Calculated properties

HSE06 run on orthorhombic TaRuCu2Pt2 (Imm2) (remark: doubtful: it includes the strain energy of another functional's geometry) finished: energy of mixing from TaRuCu4 and TaRuPt4 in the F-43m structure = -78.4 meV/atom